Simulation summary

## monoclinic Ca₂Co₄Ge₄LuY (C2/m, #12)
PET-OMat-S (machine-learned potential) results
remark: doubtful: the cell and its end members may not have kept one structure
CaYCo₂Ge₂–CaLuCo₂Ge₂ mixing energy (P3̄m1 endmembers as reference): 10.15 meV atom⁻¹